First-principles data

According to DFT (PBE), Ba2HfPbO6 (P4/mmm) has a calculated smallest direct gap of 1.347 eV. At the DFT (PBEsol) level, AgVS2 (C2/m) shows a formation energy of -0.68 eV per atom. Experimentally, MnTiO3 (R-3) has an ordered moment of 4.55 μB (I, for Mn, neutron diffraction). According to DFT (r2SCAN), pyrophanite (MnTiO3) has a largest spin moment on one atom of 4.480 μB. According to DFT-LDA, NbWS3Se (P3m1) (+3% biaxial strain in the (0001) plane) has a density of states within about 0.2 eV of the Fermi level of 0.487 states/eV per atom.